Calculated properties

WNbC2 (space group P4/mmm, no. 123) by PET-OMat-S (machine-learned potential) => elastic constant C44 126.0 GPa, Poisson's ratio (Voigt–Reuss–Hill average) 0.280, longitudinal wave velocity of the polycrystalline aggregate 6.828 km/s, polycrystalline transverse sound velocity 3.776 km/s, θD from the mean sound velocity 564.3 K
Fe2MnNi (space group P4/mmm, no. 123) by MACE-MPA-0 (machine-learned potential) => elastic constant C44 130.6 GPa, Poisson's ratio (Voigt–Reuss–Hill average) 0.252, longitudinal wave velocity of the polycrystalline aggregate 5.803 km/s, polycrystalline transverse sound velocity 3.340 km/s, θD from the mean sound velocity 494.2 K